Calculated properties

We ran PBE+D3(BJ) on the neutral point defect V_N (site 2 of 8) in monoclinic GeSi2N4 [Pm, No. 6] (28 atoms per supercell) (remark: doubtful: the moment doesn't fit the electron count, so bands are partly filled on this k-mesh) and found that its net magnetic moment of the simulation cell (spin only) is 0.860 Bohr magnetons and its highest spin magnetic moment among all atomic sites is 0.129 Bohr magnetons.
We ran DFT-LDA on a neutral Ta interstitial in M'-YTaO4 [P2/c] (24-atom cell) (remark: doubtful: the moment doesn't fit the electron count, so bands are partly filled on this k-mesh) and found that its net magnetic moment of the simulation cell (spin only) is 0.781 Bohr magnetons and its highest spin magnetic moment among all atomic sites is 0.288 Bohr magnetons.
We ran WC on a neutral Zn vacancy in MgZnO2 [R-3m] (28-atom cell) (remark: doubtful: the moment doesn't fit the electron count, so bands are partly filled on this k-mesh) and found that its net magnetic moment of the simulation cell (spin only) is 1.849 Bohr magnetons and its highest spin magnetic moment among all atomic sites is 0.130 Bohr magnetons.
When the neutral point defect V_Mg in cubic Mg4TeSe3 [P-43m, No. 215] (32 atoms per supercell) is calculated with GGA-PBEsol, the net magnetic moment of the simulation cell (spin only) is 2.002 Bohr magnetons and the highest spin magnetic moment among all atomic sites is 0.306 Bohr magnetons.
When Sb substituting for Se (site 1 of 2) in Ga4TeSe2S [P3m1] (1 in 8) is calculated with r2SCAN+D3(BJ) (remark: doubtful), the net magnetic moment of the simulation cell (spin only) is 0.110 Bohr magnetons and the highest spin magnetic moment among all atomic sites is 0.024 Bohr magnetons.
When the point defect As_Te (next to 4 Cd) in trigonal MgCd2SeTe2 [P3m1, No. 156] (1 of 8 replaced) is calculated with DFT-LDA (remark: doubtful), the net magnetic moment of the simulation cell (spin only) is 0.000 Bohr magnetons and the highest spin magnetic moment among all atomic sites is 0.000 Bohr magnetons.
We ran PBE+D3(BJ) on a neutral Mg vacancy in MgAl2SiO6 [P-3m1] (40-atom cell) and found that its net magnetic moment of the simulation cell (spin only) is 1.994 Bohr magnetons and its highest spin magnetic moment among all atomic sites is 0.277 Bohr magnetons.
We ran r2SCAN meta-GGA on the neutral point defect V_Mg (site 6 of 6) in monoclinic Mg6SbAs3 [Cm, No. 8] (30 atoms per supercell) (remark: doubtful) and found that its net magnetic moment of the simulation cell (spin only) is 0.330 Bohr magnetons and its highest spin magnetic moment among all atomic sites is 0.019 Bohr magnetons.
We ran PBE+D3 on the point defect Ba_K in perovskite potassium magnesium hydride (1 of 8 replaced) (remark: doubtful) and found that its net magnetic moment of the simulation cell (spin only) is 0.000 Bohr magnetons and its highest spin magnetic moment among all atomic sites is 0.000 Bohr magnetons.
We ran GGA-PBEsol on the neutral point defect V_K in monoclinic K2CaC2O6 [C2/m, No. 12] (33 atoms per supercell) (remark: doubtful: it relaxed to a cell whose proportions differ from the given one's by over 8%) and found that its net magnetic moment of the simulation cell (spin only) is 0.778 Bohr magnetons and its highest spin magnetic moment among all atomic sites is 0.041 Bohr magnetons.
When the neutral point defect V_Se (site 3 of 5) in trigonal Hf3SSe5 [P3m1, No. 156] (63 atoms per supercell) is calculated with PBE+D3(BJ) (remark: doubtful: the moment doesn't fit the electron count, so bands are partly filled on this k-mesh), the net magnetic moment of the simulation cell (spin only) is 0.577 Bohr magnetons and the highest spin magnetic moment among all atomic sites is 0.038 Bohr magnetons.
We ran r2SCAN meta-GGA on the neutral point defect Fe_Bi (site 2 of 2) in rhombohedral ScBi2FeO6 [R3, No. 146] (30 atoms per supercell) (remark: not the ground state) and found that its net magnetic moment of the simulation cell (spin only) is 20 Bohr magnetons and its highest spin magnetic moment among all atomic sites is 3.900 Bohr magnetons.
We ran GGA-PBEsol on the point defect Se_Sb in rhombohedral Al4P2AsSb [R3m, No. 160] (1 of 4 replaced) (remark: doubtful) and found that its net magnetic moment of the simulation cell (spin only) is 0.001 Bohr magnetons and its highest spin magnetic moment among all atomic sites is 0.000 Bohr magnetons.
We ran GGA-PBEsol on the neutral point defect V_F (site 4 of 4) in a sheet of BaPbSn2F8 (24 atoms per supercell) and found that its net magnetic moment of the simulation cell (spin only) is 1 Bohr magnetons and its highest spin magnetic moment among all atomic sites is 0.916 Bohr magnetons.
We ran r2SCAN meta-GGA on the neutral point defect Al_As (site 3 of 7) in monoclinic Ga4Al3As7 [Cm, No. 8] (42 atoms per supercell) (remark: doubtful: the moment doesn't fit the electron count, so bands are partly filled on this k-mesh) and found that its net magnetic moment of the simulation cell (spin only) is 1.475 Bohr magnetons and its highest spin magnetic moment among all atomic sites is 0.128 Bohr magnetons.
We ran GGA-PBE on a neutral In vacancy in corundum-type In2O3 [R-3c] (30-atom cell) and found that its net magnetic moment of the simulation cell (spin only) is 3 Bohr magnetons and its highest spin magnetic moment among all atomic sites is 0.481 Bohr magnetons.
We ran r2SCAN meta-GGA on the point defect Cd_Na (4-fold site) in orthorhombic sodium chromate [Cmcm, No. 63] (1 of 12 replaced) and found that its net magnetic moment of the simulation cell (spin only) is 1 Bohr magnetons and its highest spin magnetic moment among all atomic sites is 0.549 Bohr magnetons.
We ran GGA-PBE on the neutral point defect V_Al (next to 3 As and 1 P) in orthorhombic Al3PAs2 [Imm2, No. 44] (30 atoms per supercell) (remark: doubtful: the moment doesn't fit the electron count, so bands are partly filled on this k-mesh) and found that its net magnetic moment of the simulation cell (spin only) is 1.239 Bohr magnetons and its highest spin magnetic moment among all atomic sites is 0.196 Bohr magnetons.
When the neutral point defect V_P in rhombohedral Al2PAs [R3m, No. 160] (biaxial ε∥ = -1% in (0001) ({111} in cubic indices), 28 atoms/cell) is calculated with GGA-PBE, the net magnetic moment of the simulation cell (spin only) is 1 Bohr magnetons and the highest spin magnetic moment among all atomic sites is 0.055 Bohr magnetons.
We ran r2SCAN meta-GGA on a neutral In vacancy (site 3 of 4) in In2AlN3 [P3m1] (36-atom cell) and found that its net magnetic moment of the simulation cell (spin only) is 2.999 Bohr magnetons.
When the neutral point defect V_O (site 3 of 3) in rhombohedral KNiP3O9 [R3, No. 146] (28 atoms per supercell) is calculated with PBE+U, the net magnetic moment of the simulation cell (spin only) is 4 Bohr magnetons and the highest spin magnetic moment among all atomic sites is 1.764 Bohr magnetons.
When N substituting for O (next to 1 Ge and 2 Sn) in SnGeO4 [Cmmm] (1 in 16) is calculated with PBEsol+D3(BJ), the net magnetic moment of the simulation cell (spin only) is 1 Bohr magnetons and the highest spin magnetic moment among all atomic sites is 0.292 Bohr magnetons.
When the point defect Ga_Pb in tetragonal lead titanate [P4mm, No. 99] (1 of 6 replaced) is calculated with GGA-PBE (remark: doubtful), the net magnetic moment of the simulation cell (spin only) is 1 Bohr magnetons.
When the point defect N_O (site 3 of 6) in trigonal MgZn2O3 [P3m1, No. 156] (16.7% N-doped) is calculated with PW91, the net magnetic moment of the simulation cell (spin only) is 0.968 Bohr magnetons and the highest spin magnetic moment among all atomic sites is 0.862 Bohr magnetons.